{"compound": "Hf₂ZrWC₄", "space_group": "#12", "system": "(100) in-plane biaxial strain of -1.5%, no out-of-plane cell relaxation", "method": "PBE", "density of states within about 0.2 eV of the Fermi level [states/eV per atom]": 0.286, "energy relative to the unstrained cell [meV/atom]": 11.16, "mean in-plane stress, positive in tension [GPa]": -10.42}
{"compound": "Sn₂GeC", "space_group": "#25", "method": "LDA", "density of states within about 0.2 eV of the Fermi level [states/eV per atom]": 0.317, "mean Fermi velocity [10⁵ m/s]": 7.117}
{"compound": "AlB2-type YB2", "space_group": "P6/mmm", "method": "WC", "density of states within about 0.2 eV of the Fermi level [states/eV per atom]": 0.330, "mean Fermi velocity [10⁵ m/s]": 6.008}
{"compound": "V6Cu2CO", "space_group": "P4/mmm", "method": "revTPSS", "density of states within about 0.2 eV of the Fermi level [states/eV per atom]": 1.011}
{"compound": "AuMg", "space_group": "#194", "method": "revPBE", "density of states within about 0.2 eV of the Fermi level [states/eV per atom]": 0.291, "mean Fermi velocity [10⁵ m/s]": 10.28}
{"compound": "Fe₃GaBi", "space_group": "#166", "system": "(0001) in-plane biaxial strain of +1.6%, no out-of-plane cell relaxation", "method": "PBE", "density of states within about 0.2 eV of the Fermi level [states/eV per atom]": 0.633, "spin polarisation near the Fermi level [%]": -10.00, "largest spin moment on one atom [μB]": 2.287, "energy relative to the unstrained cell [meV/atom]": 4.723, "mean in-plane stress, positive in tension [GPa]": 3.179}
{"compound": "TiNiGeSi", "space_group": "Pmn21", "method": "LAK", "density of states within about 0.2 eV of the Fermi level [states/eV per atom]": 0.284}
{"compound": "AuAgSe", "space_group": "#47", "system": "at p = 15 GPa", "method": "WC", "density of states within about 0.2 eV of the Fermi level [states/eV per atom]": 0.261}
{"compound": "TiWN", "space_group": "#8", "system": "(001) in-plane biaxial strain of -2.25%, no out-of-plane cell relaxation", "method": "PBEsol", "density of states within about 0.2 eV of the Fermi level [states/eV per atom]": 0.347, "energy relative to the unstrained cell [meV/atom]": 26.99, "mean in-plane stress, positive in tension [GPa]": -16.83}
{"compound": "PbSiGe₂", "space_group": "#156", "system": "uniaxial [112̄0] strain of -1.5%", "method": "PBEsol", "density of states within about 0.2 eV of the Fermi level [states/eV per atom]": 0.147, "energy relative to the unstrained cell [meV/atom]": 1.687, "uniaxial stress, positive in tension [GPa]": -1.316}
{"compound": "hcp Ru", "space_group": "P63/mmc", "method": "PBE", "density of states within about 0.2 eV of the Fermi level [states/eV per atom]": 0.844}
{"compound": "In₂Al₂PSb₃", "space_group": "#160", "method": "LDA", "density of states within about 0.2 eV of the Fermi level [states/eV per atom]": 0.052}
{"compound": "LaNiZn", "space_group": "P-62m", "method": "PBEsol", "density of states within about 0.2 eV of the Fermi level [states/eV per atom]": 0.717}
{"compound": "ScNbPS₂", "space_group": "#160", "system": "-0.5% isotropic strain within the (0001) plane", "method": "PBE+D3(BJ)", "density of states within about 0.2 eV of the Fermi level [states/eV per atom]": 0.438, "energy relative to the unstrained cell [meV/atom]": 0.579, "mean in-plane stress, positive in tension [GPa]": -0.899}
{"compound": "Si₃C", "space_group": "#115", "method": "PBEsol", "density of states within about 0.2 eV of the Fermi level [states/eV per atom]": 0.150, "mean Fermi velocity [10⁵ m/s]": 4.037}
{"compound": "CoNi2Ge6", "space_group": "Immm", "method": "LDA", "density of states within about 0.2 eV of the Fermi level [states/eV per atom]": 0.358}